Compound	Symmetry	System	Method	Result
TiSnPt2S8	P2/m	-	HSE06	calculated smallest direct gap 0.947 eV
Cr1 Cu2 Ga1 O4	P3̄m1, trigonal	parallel spin configuration	LDA	net moment 0.38 μB per atom